First-principles data

Q: What does DFT-PBEsol give for Sr<sub>2</sub>N (strontium subnitride) (space group R-3m, no. 166) (under uniaxial strain of +2.4% in the [0001] direction)?
A: The lattice constant a is 3.787 Å, the c-axis length is 21.17 Å, the D<sub>calc</sub> is 3.585 g/cm^3, the ⟨d<sub>NN</sub>⟩ is 2.579 Å, the shortest Sr–neighbor distance in the first coordination shell is 2.579 Å and the maximum distance from Sr to its first-shell neighbors is 2.579 Å.
Measurements on unstrained Sr2N (R-3m) find a density of 3.547 g/cm³ (X-ray). Measurements on unstrained Sr2N (anti-CdCl2 type, R-3m) find a = 3.857, c = 20.696 Å (neutron powder diffraction).

Q: What does DFT-r2SCAN give for IrCu<sub>2</sub>Al intermetallic (space group R3m, no. 160) (2.5 GPa)?
A: The lattice constant a is 4.104 Å, the c-axis length is 20.74 Å, the D<sub>calc</sub> is 11.40 g/cm^3, the ⟨d<sub>NN</sub>⟩ is 2.458 Å, the shortest Al–neighbor distance in the first coordination shell is 2.441 Å and the maximum distance from Al to its first-shell neighbors is 2.919 Å.

Task: estimate the DFT-PBE result for barium strontium hafnium oxide (BaSrHf2O6) (space group P4/mmm, No. 123) (at 7.5 GPa).
Answer: lattice constant a 4.120 Å, c-axis length 8.238 Å, D<sub>calc</sub> 8.051 g/cm^3, ⟨d<sub>NN</sub>⟩ 2.221 Å, shortest O–neighbor distance in the first coordination shell 2.034 Å and maximum distance from O to its first-shell neighbors 2.086 Å

Q: What does DFT-PBE give for HfTi<sub>2</sub>O<sub>6</sub> (hafnium titanium oxide) (space group C2, no. 5)?
A: The lattice constant a is 10.36 Å, the unit cell dimension b is 5.794 Å, the c-axis length is 6.461 Å, the D<sub>calc</sub> is 3.171 g/cm^3, the ⟨d<sub>NN</sub>⟩ is 1.834 Å and the lattice parameter β (conventional cell) is 90.62 °.

Task: estimate the DFT-PBEsol result for Zr<sub>4</sub>CAs<sub>4</sub> (space group I4/mmm, no. 139).
Answer: lattice constant a 4.614 Å, c-axis length 21.76 Å, D<sub>calc</sub> 4.851 g/cm^3 and ⟨d<sub>NN</sub>⟩ 2.504 Å

Q: What does DFT-PBE give for NaLaRu2O6 (space group I-42m)?
A: The lattice constant a is 5.477 Å, the c-axis length is 7.969 Å, the D<sub>calc</sub> is 6.391 g/cm^3 and the ⟨d<sub>NN</sub>⟩ is 2.089 Å.

Task: estimate the DFT-PBE result for WMoRu<sub>6</sub> intermetallic (space group P-6m2, no. 187) (-4.5% biaxial strain parallel to (11-20)).
Answer: lattice constant a 5.382 Å, c-axis length 4.164 Å, D<sub>calc</sub> 13.50 g/cm^3, ⟨d<sub>NN</sub>⟩ 2.617 Å, shortest Mo–neighbor distance in the first coordination shell 2.613 Å and maximum distance from Mo to its first-shell neighbors 2.878 Å

Q: What does DFT-PBEsol give for W2GeSi3 (space group Cmmm) (at 5 GPa)?
A: The lattice constant a is 4.533 Å, the unit cell dimension b is 7.856 Å, the c-axis length is 9.068 Å, the D<sub>calc</sub> is 10.79 g/cm^3, the ⟨d<sub>NN</sub>⟩ is 2.589 Å and the shortest Si–neighbor distance in the first coordination shell is 2.578 Å.